Compound, Symmetry, Functional, Result
tetragonal W4Ru, "I4/mmm, tetragonal", DFT (PBEsol), bulk modulus B_0 316 GPa
tetragonal IrNi2MgB, "P4/mmm, tetragonal", HSE06 hybrid DFT, elastic stiffness c33 507.8 GPa; elastic stiffness c44 79.93 GPa; polycrystalline Poisson's ratio ν (Hill average) 0.290; longitudinal wave velocity of the polycrystalline aggregate 5.692 km/s; isotropic aggregate V_S 3.093 km/s; Debye characteristic temperature from elastic data 448.8 K
Ta2Si, P63/mmc, DFT (PBEsol), mean atomic volume 15.9 Å³/atom
tetragonal La2ScRhZn2, "I4/mmm, tetragonal", DFT (PBEsol), ΔE_f -0.38 eV per atom